{"compound": "AlCoCuIr", "space_group": "F-43m, No. 216", "method": "SOGGA11", "volume per atom [Å3/atom]": 13.0}
{"compound": "Au3Rh2", "space_group": "I4/mmm, No. 139", "method": "DFT-PBEsol", "volume per atom [Å3/atom]": 15.6}